First-principles data

formula & symmetry & theory & density of electronic states g(E) within roughly 0.4 eV on either side of the Fermi level [states/eV per atom] \\
\hline
orthorhombic La2Pd2Pt2AgGa3 & I212121 & LDA & 0.581 \\